Simulation summary

r²SCAN on HSE06 geometries run on baddeleyite-type hafnium dioxide, complex formed by a substitutional Lu impurity at the Hf site and a substitutional In impurity at the Hf site (Lu_Hf–In_Hf), charge -1, spin 1/2, about C1 symmetry, nucleus: O with 2 Hf at 2.01 to 2.13 Å and 1 In at 2.11 Å, 2.85 Å from the atom with the most spin (remark: this charge is never the stable one) finished: e²qQ/h for ¹⁷O = -2.08 MHz, atomic spin population (Voronoi partitioning) = 0.046 electrons
r²SCAN on HSE06 geometries run on sapphire (aluminium oxide), complex formed by a native O interstitial and a substitutional Ga impurity at the Al site (O_i–Ga_Al), charge -1, spin 1/2, about C1 symmetry, nucleus: O with 3 Al at 1.85 to 2.05 Å and 1 O at 1.86 Å, part of the defect, 1.86 Å from the atom with the most spin (remark: this charge is never the stable one) finished: e²qQ/h for ¹⁷O = -6.07 MHz, atomic spin population (Voronoi partitioning) = 0.436 electrons